First-principles data

antipolar orthorhombic (Pbca) ZrO2 with Mg on 9.38% of the cation sites and compensating vacancies on 4.69% of the O sites, stress-free, one quasi-random Zr29Mg3O61 cell
functional: r2SCAN
remark: not checked against measurements
shortest edge of the pseudocubic cell: 5.068 Å
middle edge of the pseudocubic cell: 5.128 Å
longest edge of the pseudocubic cell: 5.193 Å

HfO2:Gd,Ti (P21/c monoclinic), Gd on 6.25% and Ti on 3.12% of cation sites, compensating vacancies on 1.56% of O sites, zero external stress, random alloy modelled by one Hf29Gd2TiO63 SQS
functional: LDA
remark: not checked against measurements
shortest edge of the pseudocubic cell: 5.080 Å
middle edge of the pseudocubic cell: 5.150 Å
longest edge of the pseudocubic cell: 5.225 Å

tetragonal (P42/nmc) ZrO2 with La on 6.25% of the cation sites and compensating vacancies on 1.56% of the O sites, stress-free, one quasi-random Zr30La2O63 cell
functional: HSE06
remark: not checked against measurements; the tetragonal cell is distorted, and is tetragonal only on average
shortest edge of the pseudocubic cell: 5.115 Å
middle edge of the pseudocubic cell: 5.119 Å
longest edge of the pseudocubic cell: 5.231 Å

Gd-doped tetragonal (P42/nmc) ZrO2 with Gd on 6.25% of cation sites and compensating vacancies on 1.56% of O sites, epitaxial constraint: polar phase (111), biaxial strain +2%, orientation of lowest energy for this phase, 1 SQS, Zr30Gd2O63
functional: r2SCAN
remark: not checked against measurements; the tetragonal cell is distorted, and is tetragonal only on average
shortest edge of the pseudocubic cell: 5.146 Å
middle edge of the pseudocubic cell: 5.166 Å
longest edge of the pseudocubic cell: 5.264 Å